Q: What does r2SCAN give for DyRuB2 (space group Pnma, no. 62)?
A: The reflectance dip wavelength is 440 nm and the reflectivity at the bottom of the spectral dip is 42 %.

Q: What does r²SCAN+rVV10 give for Ba2Au2Sb (space group C2/m, no. 12)?
A: The formation energy from the elements is -0.89 eV/atom.

Q: What does r2SCAN give for Fr2Sn(NH2)6 (space group P-3, no. 147)?
A: The number of 1s electrons per hydrogen atom in filled states is 0.4 and the centre of gravity of the occupied H 1s states with respect to the top of the valence band is -5.86 eV.

Q: What does r²SCAN shifted to the HSE06 gap give for AcScPuO6 (space group P-31c, no. 163)?
A: The refractive index for 589 nm light polarised normal to the c axis is 2.18 and the refractive index nc at 589 nm is 2.00.

Task: estimate the r2SCAN result for V8Fe (space group I4/mmm, no. 139).
Answer: mean atomic spin moment of iron including its induced spin density 1.1 μB

Task: estimate the r2SCAN result for ScIrAl (space group P-62m, no. 189).
Answer: spectral reflectance R(λ) at 450 nm 54 %, spectral reflectance R(λ) at 550 nm 51 %, spectral reflectance R(λ) at 633 nm 53 % and spectral reflectance R(λ) at 650 nm 53 %

Q: What does r2SCAN give for Sr3Pd2Si4 (space group C2/m, no. 12)?
A: The 4d-projected local density of states at the Fermi level per eV per strontium atom is 0.30, the 4d-projected local density of states at the Fermi level per eV per palladium atom is 0.19 and the 3p-projected local density of states at the Fermi level per eV per silicon atom is 0.33.

Q: What does r2SCAN give for Ti2MnIr (space group Fm-3m, no. 225)?
A: The average atomic basin volume of titanium from Bader analysis is 9.1 Å^3, the average atomic basin volume of manganese from Bader analysis is 14.1 Å^3 and the average atomic basin volume of iridium from Bader analysis is 23.5 Å^3.

Task: estimate the r²SCAN+U result for BiMn2O6 (space group P-31m).
Answer: K/G 1.95, compressional wave velocity 6.56 km/s, transverse speed of sound 3.62 km/s, Debye-averaged speed of sound 4.03 km/s, Debye temperature TD 538 K and lower limit of lattice thermal conductivity 1.5 W/m·K

Q: What does r²SCAN+rVV10 give for C6H38B2MgN18 (space group R-3)?
A: The formation energy from the elements is -0.29 eV/atom.

Task: estimate the r2SCAN result for niobium(II) sulfide (space group P-6m2, no. 187).
Answer: main component Vzz of the EFG tensor at Nb 3.37 ×10²¹ V/m², asymmetry parameter of the electric field gradient at Nb 0.00, Nb quadrupolar coupling constant CQ (absolute value) 26.1 MHz, highest pure quadrupole resonance frequency of niobium 4.35 MHz, main component Vzz of the EFG tensor at S 0.89 ×10²¹ V/m² and asymmetry parameter of the electric field gradient at S 0.00

Task: estimate the r²SCAN+rVV10 result for Ca(BC4N4)2·3H2O (space group P-1).
Answer: rigidity modulus 6.9 GPa, modulus of elasticity in tension 16.3 GPa, Poisson's ratio 0.17, volumetric mass density 1.42 g cm⁻³, hydrostatic bulk modulus 7.3 GPa and universal anisotropy index A^U 2.1

Task: estimate the r2SCAN result for TaMoZn4 (space group F-43m, no. 216).
Answer: 5d-projected local density of states at the Fermi level per eV per tantalum atom 0.45, 4d-projected local density of states at the Fermi level per eV per molybdenum atom 0.93 and 3d-projected local density of states at the Fermi level per eV per zinc atom 0.018

Q: What does r2SCAN give for Sc6MgRu5 (space group Immm)?
A: The formation energy from the elements is -0.52 eV/atom.

Q: What does r2SCAN give for Sm2CdGe2 (space group P4/mbm, no. 127)?
A: The imaginary part of the interband dielectric function at 3 eV is 20 and the imaginary part of the interband dielectric function at 5 eV is 8.2.

Q: What does r²SCAN shifted to the HSE06 gap give for Na2CdThS4 (space group P2/m, no. 10)?
A: The direct absorption edge (α = 1 μm⁻¹) is 3.52 eV, the theoretical excess of the optical onset over the energy gap is 0.60 eV, the direct absorption edge (α = 10 μm⁻¹) is 3.95 eV, the direct contribution to the absorption coefficient at 589 nm is 0.00 per μm and the ideal solar conversion efficiency of a 0.5 micron thick PV cell without phonon-assisted absorption is 1.2 %.

Q: What does r²SCAN+rVV10 give for La6Si2AsTe3 (space group C2/m)?
A: The width of the photon-energy range with hyperbolic dispersion is 0.00 eV and the absorptive part ε2 of the interband dielectric function averaged from 800 to 2500 nm is 5.4.

Q: What does r2SCAN give for CaRh2GeP (space group I4mm, no. 107)?
A: The atomic volume is 16.8 Å3/atom.

Q: What does HSE06 give for Ag2InAsSe4 (space group P1, no. 1)?
A: The theoretical minimum vertical gap between the valence and conduction bands is 0.99 eV and the theoretical Eg (with SOC) is 0.72 eV.

Task: estimate the r²SCAN+rVV10 result for Br3Cl (space group P-1, no. 2).
Answer: electron density-of-states effective mass 3.4 m_e, CB effective density of states at room temperature 1.6e+20 cm⁻³, spacing of the two lowest CBs 0.15 eV, hole effective mass 2.3 m_e, m*_DOS,h 3.5 m_e and effective valence band density of states (300 K) 1.7e+20 cm⁻³

Q: What does r²SCAN+U shifted to the HSE06 gap give for Li2MnIrO6 (space group C2, no. 5)?
A: The theoretical excess of the optical onset over the energy gap is 0.17 eV, the direct absorption edge (α = 10 μm⁻¹) is 2.39 eV, the direct contribution to the absorption coefficient at 589 nm is 5.0 per μm and the ideal solar conversion efficiency of a 0.5 micron thick PV cell without phonon-assisted absorption is 19.1 %.

Q: What does r²SCAN shifted to the HSE06 gap give for Ba2YAg5S6 (space group C2/m, no. 12)?
A: The theoretical excess of the optical onset over the energy gap is 0.26 eV, the direct absorption edge (α = 10 μm⁻¹) is 3.27 eV, the direct contribution to the absorption coefficient at 589 nm is 0.00 per μm and the ideal solar conversion efficiency of a 0.5 micron thick PV cell without phonon-assisted absorption is 10.0 %.

Task: estimate the r²SCAN+rVV10 result for Ho2NBrCl2 (space group C2/m, no. 12) (remark: 4f levels left out).
Answer: energy above the convex hull 3 meV/atom and volumetric mass density 6.13 g cm⁻³

Q: What does r2SCAN give for ordered Na1.5Li0.5Se (space group P-4m2, no. 115)?
A: The electron effective mass m* is 0.28 m_e.

Task: estimate the r2SCAN result for K2ZnO2 (space group Ibam, no. 72).
Answer: pressure derivative of the band gap 90.5 meV/GPa, theoretical volume deformation potential of the band gap aV -4.67 eV, theoretical rate of change of the minimum vertical gap with the natural logarithm of volume -4.67 eV and hydrostatic bulk modulus 51.6 GPa

Q: What does HSE06 give for SnSiSe3 (space group P-31m, no. 162)?
A: The theoretical E_gap is 0.00 eV.

Task: estimate the r2SCAN result for La3Pd7Ag2 (space group R-3m, no. 166).
Answer: second-order elastic constant C11 169 GPa, second-order elastic constant C12 100 GPa, second-order elastic constant C13 79.4 GPa, second-order elastic constant C33 181 GPa, second-order elastic constant C44 22.0 GPa and second-order elastic constant C14 10.9 GPa

Q: What does r2SCAN give for TaFe2 (space group P63/mmc, no. 194)?
A: The L* (CIELAB colour) is 82, the redness (a*) is -3, the b* is 2 and the C* is 3.

Measurements on CaMoO4 (I41/a) find a bulk modulus of 83 GPa.
Task: estimate the r2SCAN result for calcium molybdenum oxide (space group C2/m, no. 12).
Answer: pressure derivative of the band gap 3.5 meV/GPa, theoretical volume deformation potential of the band gap aV -0.23 eV, theoretical rate of change of the minimum vertical gap with the natural logarithm of volume -0.23 eV and hydrostatic bulk modulus 65.1 GPa

Q: What does r2SCAN give for YNi3Cu2 (space group P6/mmm)?
A: The number of 4d electrons per yttrium atom in filled states is 2.2, the barycentre of the filled part of the Y 4d band referenced to the Fermi energy is -2.93 eV, the number of 3d electrons per nickel atom in filled states is 8.9, the barycentre of the filled part of the Ni 3d band referenced to the Fermi energy is -1.67 eV, the number of 3d electrons per copper atom in filled states is 9.7 and the barycentre of the filled part of the Cu 3d band referenced to the Fermi energy is -3.41 eV.

Q: What does r²SCAN+rVV10 give for Na3TbTm2Te6 (space group C2/m) (remark: 4f levels left out)?
A: The theoretical E_gap is 1.47 eV.

Task: estimate the r2SCAN result for SrAgZn2Sn (space group Imm2, no. 44).
Answer: real relative permittivity (n² − k²) at 633 nm -3.7 and Im(ε) at 633 nm 16